Simulation summary

HSE06 on r2SCAN geometries predicts that an H atom (neighbours Ga at 1.63 Å (which has 3 O), In at 2.19 Å (4 O); nearest O at 2.57 and 2.79 Å) at an O vacancy holding one H (charge 0; as H on metal; the missing O was bonded to 1 In and 2 Ga; nearest metals In at 1.9 Å, Ga at 2.0 Å, Ga at 2.3 Å, Ga at 3.2 Å and Ga at 3.6 Å) in indium gallium oxide (amorphous, 1 In per 5 Ga) (remark: a learned potential made the glass; this form is never the stable one in HSE06) has a s contribution to the local spin moment in the PAW sphere of 0.044 electrons.
DFT (r2SCAN) gives a Ga atom (neighbours O at 1.82, 1.85, 1.86 and 1.93 Å; nearest metal Ga at 2.83 Å; 4.56 Å from the defect) at an O vacancy (charge +1; the missing O was bonded to 2 Ga and 1 Zn; nearest metals Ga at 1.8 Å, Zn at 2.1 Å, Ga at 2.6 Å, Zn at 3.2 Å and Ga at 3.5 Å) in gallium zinc oxide (amorphous, 1 Ga per 1 Zn) (remark: a learned potential made the glass; this form is never the stable one in HSE06) a s contribution to the local spin moment in the PAW sphere of 0.005 electrons, a p spin population ρp inside the atom's PAW sphere of 0.005 electrons and a d-projected spin population within the atomic PAW sphere of 0.001 electrons.